{"compound": "Pd4PtZn5", "space_group": "P4/mmm", "method": "r²SCAN", "⟨V_Bader⟩(Pd) [Å^3]": 16.6, "⟨V_Bader⟩(Pt) [Å^3]": 18.4, "⟨V_Bader⟩(Zn) [Å^3]": 11.0}
{"compound": "LaYTe2", "space_group": "R3m", "method": "r²SCAN+rVV10", "bandgap calculated with spin–orbit coupling (SOC) [eV]": 0.00}
{"compound": "C20H20F6O4PS12", "space_group": "P-1, #2", "method": "r²SCAN+rVV10", "average partial charge on carbon by Bader partitioning [e]": 0.05, "average partial charge on hydrogen by Bader partitioning [e]": 0.09, "average partial charge on phosphorus by Bader partitioning [e]": 3.99, "average partial charge on oxygen by Bader partitioning [e]": -1.10, "average partial charge on sulfur by Bader partitioning [e]": 0.22, "average partial charge on fluorine by Bader partitioning [e]": -0.83}
{"compound": "LaRbSe4Si", "space_group": "P2_1, #4", "method": "r²SCAN+rVV10 shifted to the HSE06 gap", "E_onset (direct absorption, α = 1/μm) [eV]": 3.37, "computed absorption onset relative to the band gap [eV]": 0.32, "E_onset (direct absorption, α = 10/μm) [eV]": 3.62, "α at 589 nm (direct transitions only) [per μm]": 0.00, "η_max of an ideal 0.5 μm thick solar cell (direct transitions only) [%]": 1.9}
{"compound": "cascandite (CaHO9ScSi3)", "method": "r²SCAN", "VB1–VB2 splitting [eV]": 0.02}
{"compound": "Au6GaBi", "space_group": "P4/mmm", "method": "r²SCAN", "g(E_F) [per eV per atom]": 0.33}
{"compound": "Al9Rh2Y3", "space_group": "Immm, #71", "method": "r²SCAN", "g(E_F) [per eV per atom]": 0.28}
{"compound": "Al4InTe7", "space_group": "Pmn2_1, #31", "method": "r²SCAN+rVV10", "magnetic moment per atom [μB/atom]": 0.00}
{"compound": "Mg7Zn5", "space_group": "C2/m, #12", "method": "r²SCAN", "400–700 nm absorption cross section per volume of a sphere in water in the small-particle limit [μm²/μm³]": 5.1, "700–1350 nm absorption cross section per volume of a sphere in water in the small-particle limit [μm²/μm³]": 2.0}
{"compound": "EuINa2O6", "space_group": "P2_1/c, #14", "method": "r²SCAN", "magnitude of e²qQ/h at the I site [MHz]": 17.6, "highest NQR transition frequency for I [MHz]": 5.04}
{"compound": "CrMn3P4", "space_group": "Pm, #6", "method": "HSE", "computed bandgap energy [eV]": 0.00}
{"compound": "C6H9N3S3", "space_group": "P63/m", "method": "HSE", "computed smallest direct gap [eV]": 4.00, "bandgap calculated with spin–orbit coupling (SOC) [eV]": 4.00}
{"compound": "Co2Sc", "space_group": "Fd-3m, #227", "method": "r²SCAN", "⟨V_Bader⟩(Sc) [Å^3]": 10.7, "⟨V_Bader⟩(Co) [Å^3]": 15.2}
{"compound": "Ce2P6Sr3Zr", "space_group": "C2/m, #12", "method": "r²SCAN+rVV10", "⟨V_Bader⟩(Sr) [Å^3]": 19.1, "⟨V_Bader⟩(Ce) [Å^3]": 19.7, "⟨V_Bader⟩(Zr) [Å^3]": 14.4, "⟨V_Bader⟩(P) [Å^3]": 32.0}
{"compound": "Bi2Sb2Y5", "space_group": "Cmce, #64", "method": "r²SCAN+rVV10", "abs(m_spin) on Y (SOC) [μ_B]": 0.24, "spin contribution to the total magnetic moment with SOC [μB per formula unit]": 2.44}
{"compound": "Mg2Sc3TiS8", "space_group": "R-3m", "method": "r²SCAN", "rigidity modulus [GPa]": 28.5, "tensile modulus [GPa]": 76.1, "Poisson's ratio (μ)": 0.34, "calculated density [g cm⁻³]": 2.73, "bulk modulus [GPa]": 77.2, "elastic anisotropy (universal index)": 0.79}